Computed values

1. zinc metasilicate ilmenite: HSE06 theoretical electronic band gap 6.0 eV
2. PbHfCl6 (#163): HSE06 theoretical electronic band gap 4.4 eV